First-principles data

When RuPt intermetallic (P4/nmm) is calculated with r²SCAN, the density is 17.09 g/cm³, the energy above competing phases is -10 meV/atom, the cohesive energy is 6.03 eV/atom and the states at Fermi level is 0.84 per eV per atom.
When the (100) surface of CuS2 (Pa-3) is calculated with r²SCAN, the surface energy is 0.3 J/m2.